Within DFT (PBEsol), a (100)-oriented surface of PbSnSe2 [P4/nmm, #129] (4.4 Å film) is found to have an average nearest-neighbour interatomic distance of 2.778 angstrom, a slab thickness d between the centres of the outermost atoms of 2.031 angstrom and a smallest interatomic separation of 2.752 angstrom.